First-principles data

Crystal; Symmetry; System; Method; Remark; Result
cubic Hg4TeSe3; P-43m, #215; -; r2SCAN; -; average volume per atom 31.0 Å³/atom
tetragonal Rb4SSe; P4/mmm, #123; under biaxial strain of +1% in the (001) plane, other dimensions fixed; PET-MAD-S 1.6+D3(BJ) (machine-learned potential); without LO-TO splitting; highest-frequency Γ mode without LO–TO splitting 161 cm⁻¹